Calculated properties

oxidative addition Ni(PF₃)₃(g) + CH₃CH₂I(g) → Ni(C₂H₅)I(PF₃)₃(g) by PW6B95-D3(BJ)//ωB97X-D3(BJ) (remark: the same calculation in ωB97M-V missed its lab check on activation energies; backside and radical paths weren't searched) => activation enthalpy at 298 K (from separated reactants, singlet path) 50.6 kJ/mol
monoclinic hafnium oxide, C_O-V_O associate, at O sites with 4 Hf neighbors (average 2.20 Å) and 3 Hf neighbors (average 2.08 Å), spin moment 0 μB in the 0 charge state and 1 μB in the -1 charge state by DD-r2SCAN => transition level above valence band (0/-1) 4.98 eV, transition level below conduction band (0/-1) 1.60 eV
bare TiN (100) substrate, Cl atom (bonded to Mo) of intact adsorbed MoOCl4, surface concentration Γ = 0.86 nm⁻² by r2SCAN ΔSCF on r2SCAN+rVV10 geometries (remark: not checked against measurements; partly dissociated, with a bond stretched by over 18%; may be in another magnetic state) => initial-state part of the Cl 2p3/2 shift (relative to Cl bonded to Mo in gaseous MoOCl4, after adding the adsorbate-free surface's work function) -3.80 eV
gallium nitride, F_N-P_N associate, charge +1, spin 1/2, about C1 symmetry, nucleus: N with 4 Ga at 1.92 to 1.96 Å, 3.43 Å from the atom with the most spin, mean of 2 alike by PBEsol on HSE06 geometries (remark: this charge is never the stable one) => isotropic ¹⁴N hyperfine coupling a 17.4 MHz, axial ¹⁴N hyperfine coupling b (A∥ = a + 2b) 2.66 MHz, net spin on the atom (in its Voronoi cell) 0.059 electrons